Calculated properties

According to HSE06, interstitial F next to a Sn substitutional on Ga in IGZO (InGaZnO4) (space group P2/m) (cation-ordered cell, M = 1 μB at charge +1, M = 0 μB at charge 0) (remark: such values missed their lab check) has a reorganisation energy λ for q = 0, starting at the q = +1 equilibrium geometry of 1.87 eV. According to ωB97M-V/SMD//B3LYP-D4, the breaking of the Si-N bond of the SiN_x model cluster Si(NH2)(OH)2-N(SiH3)2 by the H3PO4/H3O⁺ pair in water (associative mechanism, 3 additional explicit waters, preformed etchant complex at 1 mol/L) (remark: this method missed its lab check) has an electronic energy of the product complex relative to the isolated reactants of -109.1 kJ/mol. At the r2SCAN level, tantalum (Ta) (space group Im-3m) (sheared along [-1-11] on (123), cell otherwise free to relax) shows a separation of the neighboring tantalum atoms pulled apart most when sheared to 0% strain of 3.303 angstrom, a separation of the neighboring tantalum atoms pulled apart most when sheared to 1.4% strain of 3.327 angstrom, a separation of the neighboring tantalum atoms pulled apart most when sheared to 3.5% strain of 3.364 angstrom, a separation of the neighboring tantalum atoms pulled apart most when sheared to 7% strain of 3.424 angstrom, a separation of the neighboring tantalum atoms pulled apart most when sheared to 10.5% strain of 3.485 angstrom and a separation of the neighboring tantalum atoms pulled apart most when sheared to 14% strain of 3.538 angstrom. According to r²SCAN+rVV10, a gain peak (mostly the antisymmetric deformation of CH3 bonded to Si) in the infrared difference spectrum (after less before, reacting groups only, field normal to the surface, 20 cm-1 line width) of the step Ga(CH3)3(g) → Ga(CH3)2* + CH3* (at two bonded surface atoms (bare Si and bare Si)) on otherwise H-terminated Si(110) (cell area 1.3 nm²) (remark: the product may have lower forms) has a harmonic frequency ω of 1432 cm^-1. According to r2SCAN, N trapped at a vacancy of C in V2AlC (space group P63/mmc) (N next to 6 V, including the vacancy's formation, N taken from N2 gas, removed C referred to the pure element) (remark: not checked against measurements) has an E_sol (no ZPE) of -1.22 eV and a dissolution energy including zero-point vibrational energy of -1.19 eV. According to PBEsol on HSE06 geometries, a F substitutional on C next to an Al substitutional on Si in 4H-silicon carbide (space group P63mc) (4H polytype, charge +1, spin 1/2, on the hexagonal site of Si and the quasi-cubic site of C, about Cs symmetry, nucleus: F with 1 Si at 1.77 Å and 1 Al at 1.95 Å, part of the defect, 2.48 Å from the atom with the most spin) (remark: this charge is never the stable one; in a test radical the isotropic part was over 25% off the all-electron value) has an isotropic part of the fluorine-19 hyperfine coupling of 1603 MHz and an anisotropic hf coupling A_aniso of ¹⁹F (A∥ = A_iso + 2A_aniso) of 57.6 MHz. According to HSE06, Co on Hf's site in monoclinic HfO2 (space group P21/c) (charge -2, 3 unpaired electrons) has a Co self-force constant along the softest principal axis of 6.8 eV/Å², a middle eigenvalue of the on-site force-constant matrix of Co of 8.6 eV/Å² and an on-site spring constant k_max of cobalt in the direction of greatest stiffness of 10.0 eV/Å². At the ωB97M-V/SMD//B3LYP-D4 level, aqueous-phase scission of the germanium–silicon bond in GeH2(SiH3)-SiH3 (a molecular model for SiGe) by the HF2⁻ ion (no explicit water beyond the model, etchant concentration 1 mol·L⁻¹, direct mechanism, no adduct formed) (remark: this method missed its lab check; with so few waters the separated reactants lie too high, so the etchant seems too reactive) shows a G(reactant complex) − G(separated reactants) at 25 °C of 24.2 kJ/mol, a Gibbs energy of the transition state relative to the separated reactants (2 Ge-F bonds form, Ge-Si breaks and H transfer, 25 °C) of 139.0 kJ/mol and a relative free energy of the product complex (PC) at 25 °C, with the sum of the isolated reactants set to zero of 14.8 kJ/mol. According to rev-vdW-DF2, CH3CH2OH(ads) on PF3-precovered Ir(111) with a PF3 areal density of 2.9 × 10^14 cm⁻² (surface cell area 1.03 nm²) has an adsorbate net charge from Bader charge analysis of 0.12 e, a change in work function due to adsorption of -0.66 eV and a top harmonic vibrational frequency of the adsorbed species of 3529 cm^-1. According to PBEsol, migration of the Au interstitial in anatase titanium dioxide (path: the lowest for long-range travel, charge +1) (remark: not checked against measurements) has a ΔP_min, lowest principal value of the transition-state elastic dipole tensor less the orientational average of the ground-state one (P > 0 for expansion) of -4.7 eV, a middle eigenvalue of ΔP = P_saddle − ⟨P_ground state⟩, with ⟨ ⟩ the average over orientations (positive for lattice expansion) of 2.3 eV and a ΔP_max, largest principal elastic dipole of the transition state after subtracting the orientation-averaged ground-state dipole (positive for dilatation of the crystal) of 16.4 eV. At the r2SCAN level, Rh diffusion via vacancies in zirconium nitride (ZrN) (space group Fm-3m) (replacing nitrogen, with a nitrogen-site vacancy as its partner) (remark: not checked against measurements) shows an impurity–vacancy binding energy (positive if attractive) of 0.02 eV. At the LAK on r²SCAN geometries level, hafnium-doped Zn2SnO4 (P4122) with Hf substituting on 3.12% of Zn sites (7.7×10²⁰ cm⁻³) (charge-neutral periodic doping, site bonded to 6 oxygen atoms, cell fixed to the undoped r2SCAN lattice, no spin-orbit interaction) (remark: not checked against measurements) shows a centre of the Hf d level in the conduction band measured from the top of the valence band of 5.30 eV, a Hf d-band minimum in the conduction band (relative to E_V) of 4.98 eV, an energy above the valence band edge of the top of the Hf d level in the conduction band of 5.71 eV, an occupancy of the Hf d level in the conduction band of 0.0 % and a Hf weight (Hf d level in CB) of 43 %. At the HSE06 level, P on Si's site next to P on Si's site in HfSiO4 (space group I41/amd) (charge -1, spin 1/2, about C1 symmetry, nucleus: O with 1 P at 1.72 Å and 2 Hf at 2.11 to 2.12 Å, 1.72 Å from the atom with the most spin, the lower in isotropic coupling's size of 2 such) (remark: this charge is never the stable one) shows a smallest-magnitude principal value of the ¹⁷O hyperfine tensor of -31.2 MHz, an intermediate-magnitude principal value of the ¹⁷O hyperfine tensor of -31.5 MHz, a largest-magnitude principal value of the ¹⁷O hyperfine tensor of -74.1 MHz and an A_iso^core(¹⁷O) of 11.0 MHz. At the r²SCAN+rVV10 level, a CuInP2S6-type monolayer of CuScP2Se6 (in a form with no polar shift, on its own relaxed lattice) (remark: not checked against measurements) shows a total-energy difference E_tot − E_tot(polar) of 43.38 meV per 10-atom cell. According to r²SCAN+rVV10, lanthanum- and hydrogen-doped tetragonal Hf0.5Zr0.5O2 (space group P42/nmc) with La on 3.12% of the cation sites and H on 1.56% of the anion sites (zero pressure, one Zr16Hf15LaO63H SQS) has a volume per cation of 33.67 Å^3. At the RPBE on r²SCAN geometries level, Pd substituted at the W position in non-crystalline W50Si20N30 (averaged over sites) (remark: not checked against measurements; a learned potential made the glass; only 2 sites gave a value; sites were chosen for an easy hop of the host's atom) shows a migration barrier into a neighboring W vacancy of 0.67 eV. According to ωB97M-V//r²SCAN+rVV10, CF2 on α-SiO2(0001) (quartz) with 9.7 F/nm² (associative (non-dissociative) adsorption at 0.70 nm⁻²) (remark: not checked against measurements; at best metastable, as a reacted form is lower in r2SCAN+rVV10) has an E_ads (negative for stable adsorption) of -0.23 eV. At the B3LYP-D4/C-PCM level, the second transition state in the aqueous cleavage of the Si-N bond of Si(NH2)F2-N(SiH3)2 (a cluster model of silicon nitride) by two HF (3 further explicit waters, etchant at 1 mol/L, its parts already together, associative path; at this point: Si-F forms and H transfer) shows a Si-N bond distance (bond to the leaving group) of 1.732 angstrom, an imaginary frequency magnitude of 50 cm^-1, a forming Si–F bond distance of 2.693 angstrom and an angle between the forming bond and the leaving-group bond of 174 degrees. According to r²SCAN+rVV10, the reaction 1/2 I2(g) → I(surface) on (111) surface of CoSi2, terminated by a Si-Co-Si trilayer and initially bare, after adsorbing 8.2 I per square nanometre (1.10 nm² surface cell) (remark: not checked against measurements) has a mean reaction energy between zero coverage and this coverage of -1.44 eV and an average reaction energy from 3.6 per nm² to this coverage of -1.27 eV. According to HISS, a Si dangling bond (backed by three C) with added NH2 near the interface of nitrided SiO2 on the polar faces of 4H-SiC (0.7 Å from interface 1 into the 4H-SiC, Si-face (0001) 4H-SiC in contact with nitrided SiO2) (remark: one site in one model; shallow levels aren't counted; a lower structure may be missing; its depth differs with its charge) has a most stable charge state from the VBM to the CBM of 4H-SiC of 0.00 e. At the HSE06 level, N replacing O near the interface of an amorphous SiO2 layer on amorphous InGaZnO4 (site in the amorphous InGaZnO4 film, 0.8 Å off interface 1, bonds to 1 gallium, 1 indium and 1 silicon) (remark: one site in one model) shows a spin-only total magnetic moment of the supercell, charge state +4 of 1 μ_B, a minimum bond length at the N atom (N–O bond), charge state +4 of 1.261 angstrom, a q_IAO(N), charge state +4 of 0.14 e and a peak single-atom spin from Hirshfeld population analysis, on N, in the +4 charge state of 0.53 μ_B. According to HSE06 on r²SCAN geometries, an O atom (bonded to 2 Ga and 1 Zn; 3.06 Å from the defect) at an O vacancy with one H 3.5 Å away (charge -1; as H on metal; the missing O was bonded to 2 Ga and 1 Zn; the metals nearest to the vacant site are Ga at 1.3 Å, Ga at 1.8 Å, Zn at 2.1 Å, Ga at 3.2 Å and Ga at 3.5 Å) in amorphous GaZnO_x (Ga/Zn = 2/1) (remark: such values missed their lab check; a learned potential made the glass; metals trap two of the electrons) has an electric quadrupole coupling constant C_Q of the O-17 nucleus of 5.64 MHz. According to r²SCAN+rVV10//rev-vdW-DF2, the surface reaction HCHO(ads) → CH2(ads) + O(ads) on Cp-covered Rh(111) (1.9 Cp nm⁻²) (surface cell area 1.57 nm²) (remark: the same calculation in rev-vdW-DF2 missed its lab check on clean surfaces' barriers; the slab's lower magnetic state isn't used) has an activation energy from the adsorbed reactant of 1.14 eV and an E_a of the reverse step, with the products adsorbed apart as the reference of 1.49 eV. According to CCSD(T)//ωB97X-D3(BJ), the gas-phase dissociative electron attachment e⁻ + VEtCl3 → VEtCl2⁻ (rearranged) + Cl (remark: not checked against measurements; a large triples correction) has a minimum energy thermochemically required for the reaction at 0 K of 1.55 eV. At the HSE06 level, a N substitutional on O next to a Ga substitutional on Al in alpha-aluminum oxide (lowest-energy configuration for each charge state) (remark: the supercell may bias an open shell's anisotropy; not checked against measurements) shows a P_min (q = 0), lowest principal value of the elastic dipole tensor P_ij (P > 0 for expansion) of 4.5 eV, a P_2 (q = 0), elastic dipole tensor eigenvalue with P_1 ≤ P_2 ≤ P_3 (positive for expansion) of 9.9 eV and a maximum eigenvalue of the elastic dipole tensor P_ij for q = 0 (positive = expansive) of 10.8 eV. At the HSE06 level, O_i near the a-Al2O3/a-In3GaZn2O8 interface (2.9 Å into amorphous Al2O3 from interface 2, bonded to 2 Al + 1 In at charge +2 and to 2 Al + 1 Zn at charge -2) (remark: one site in one model; includes a wider rearrangement of the stack; the defect moves or rebonds away from this site; not converged with the cell's size; its depth differs with its charge; this method missed its lab check) shows an E(0/-2) − E_V, with E_V of amorphous In3GaZn2O8 of 1.46 eV, a trap level (0/-2) below E_C of a-In3GaZn2O8 of 0.80 eV, an E(0/-2) − E_V, with E_V of amorphous Al2O3 of 1.93 eV and a trap level (0/-2) below E_C of a-Al2O3 of 3.50 eV. According to r2SCAN, anatase TiO2:H (I41/amd) with H_O on 0.781% of O sites, 4.6×10²⁰ cm⁻³ (without spin-orbit coupling, periodic arrangement of neutral dopant atoms, undoped bulk r2SCAN cell dimensions) (remark: the same calculation in HSE06 missed its lab check) has an E_F − E_VBM of 2.797 eV, a m*_opt (electrons) of 0.814 m0 and an unscreened plasma energy ħω_p of 0.880 eV. According to r²SCAN+rVV10, ruthenium (0001) surface, bare before adsorption, with 11.9 × 10¹⁴ I atoms/cm² adsorbed (0.76 nm² surface cell) (remark: a rebuilt layer, which a real surface needn't reach) has a number of broken back bonds per cell of 9. At the HSE06 (relaxed in HSE06) level, interstitial H in amorphous In-Sn-O with an In/Sn atomic ratio of 9/1 (remark: a learned potential made the glass; not checked against measurements; the RPA puts such levels lower in energy; some of its traps are shallow in r2SCAN, and may ionise in a larger cell) shows a σ over samples of E(+1/-1), each charge state at its most stable site of 0.06 eV. According to RPBE//rev-vdW-DF2, Co(iPr-amd)2 adsorbed on Co/Si-terminated CoSi(100) precovered with 0.6 iPr-amd per nm² (1.56 nm² cell, iPr-amd: N,N'-diisopropylacetamidinate) (remark: the same calculation in rev-vdW-DF2 missed its lab check on clean surfaces; an adsorbed state may be short-lived; may be bound too weakly, as this method favours another spin) has an adsorption energy (negative values indicate binding) of 1.96 eV. At the r²SCAN+rVV10 level, Nd-doped tetragonal (P42/nmc) ZrO2 with Nd on 6.25% of cation sites and compensating vacancies on 1.56% of O sites (Zr30Nd2O63 SQS supercell, one configuration, matched to the polar phase's (111) plane at 0% biaxial strain, own lowest-energy orientation) (remark: this method missed its lab check; the tetragonal cell is distorted, and is tetragonal only on average) shows a relative energy (polar Pca2_1 film = 0) of 0.0 meV per formula unit. According to LAK ΔSCF on r²SCAN geometries, a metal with a share of the trapped electrons at interstitial H (charge -1; with two electrons trapped on metals) in amorphous mixed oxide of indium, gallium and zinc in the atomic proportions 2:1:1 (remark: not checked against measurements; a learned potential made the glass; most sites may ionize in a larger cell; some sites aren't minima in HSE06; most sites include a lasting rearrangement of the glass; most sites are probably less stable than at charge +1) has a 1σ spread of the In 3d core-level binding-energy shift over 45 sites where that atom is In of 0.31 eV.